Heusler Ru2MnSi, +3% (001) biaxial strain by RPBE → net magnetization 0.76 Bohr magnetons per atom
monoclinic Pt7TiSi5Ge3 (Pm, #6) by DFT-PBEsol → lattice parameter along the a axis 6.064 angstrom, cell parameter along the b axis 3.638 angstrom, lattice parameter c 11.23 angstrom, volumetric mass density 11.88 g cm⁻³, mean NN distance 2.461 angstrom, lattice parameter β (conventional cell) 90.01 °
tetragonal TeMoO6 (P4mm, #99) by DFT-PBEsol → lowest zone-center optical phonon frequency (negative if imaginary) -105.4 cm^-1
orthorhombic GaPdCo (Pnma, #62) by DFT-PBE → lattice parameter along the a axis 5.393 angstrom, cell parameter along the b axis 4.009 angstrom, lattice parameter c 7.490 angstrom
orthorhombic SnO (Pmn21, #31) by PBE+D3(BJ) → calculated bandgap energy 1.26 eV [observed: SnO (P4/nmm): band gap 0.7 eV]
In2TeSe (R3m) by PET-MAD-S 1.6+D3(BJ) (machine-learned potential) → formation enthalpy -0.55 eV per atom
trigonal MoNb5C3N3 (P3m1, #156), -0.75% (0001) biaxial strain by DFT-r2SCAN → DOS within ~0.4 eV of E_F 0.397 states/eV per atom, elastic strain energy 2.716 meV/atom, mean in-plane normal stress in the tension-positive convention -5.244 GPa
tetragonal Pt2CoRh (P4/mmm, #123) by DFT-PBE → formation enthalpy -0.04 eV per atom
cubic Cu3Ni (Fm-3m, #225) by PET-OMat-S (machine-learned potential) → formation enthalpy 0.04 eV per atom
tetragonal Al2GaIn3Sb6 (P-4m2, #115), +2% (001) biaxial strain by DFT-PBEsol → average volume per atom 32.3 Å^3/atom
InB3O6 (C2) by DFT-HSE06 → calculated minimum direct band gap 5.246 eV
GeSi4C5 (I-4), -3% uniaxial strain along [110] by DFT (LDA) → average volume per atom 10.2 Å^3/atom
tetragonal ordered W0.5Mo0.5O3 (P4mm, #99) by SevenNet-0 (machine-learned potential) → average volume per atom 14.5 Å^3/atom
rhombohedral AlIn3Zn2O8 (R-3m, #166) by DFT-PBEsol → formation enthalpy -1.82 eV per atom
Sn3Ge5S4Se4, sheet by DFT-HSE06 (remark: doubtful) → VBM depth below vacuum 4.79 eV
orthorhombic ordered InP0.25As0.75 (Cmm2, #35), +3.6% (100) biaxial strain by DFT-PBE → longest As bond length in the first coordination shell 2.745 angstrom, perpendicular strain ε_⊥ along the (100) normal -2.111 %
cubic Ag2O, -0.5% (001) biaxial strain by SCAN → calculated bandgap energy 0.23 eV [observed: unstrained Ag2O (Pn-3m): band gap 1.35 eV (approximate)]
cubic Ni2Th (Fd-3m, #227) by AM05 → compression modulus 144 GPa
hexagonal BSbO4 (P6422, #181) by PBEsol+D3 (remark: doubtful) → hole conductivity effective mass (directional harmonic mean) 2.368 mₑ
tetragonal RuHfSr3O7 (I4mm, #107) by SevenNet-0 (machine-learned potential) → average volume per atom 14.3 Å^3/atom
monoclinic GeSi2N4 (P21/m, #11), +1.6% (001) biaxial strain by DFT-PBE (remark: doubtful) → elastic strain energy 6.647 meV/atom
Mo7CrN8 (P3m1), +3.6% biaxial strain in the (0001) plane, other dimensions held by WC (remark: doubtful: the average over energy may be far from the value at the Fermi level itself, and can even change the other way) → DOS within ~0.4 eV of E_F 0.442 states/eV per atom
Fe3Co2Ni (P4/mmm) by PET-OMat-S (machine-learned potential) → C44 105.4 GPa, isotropic Poisson ratio (VRH) 0.397
monoclinic ZnHg2Te3 (C2, #5), +1% (001) biaxial strain by DFT-PBE (remark: doubtful) → hole conductivity effective mass (directional harmonic mean) 0.521 mₑ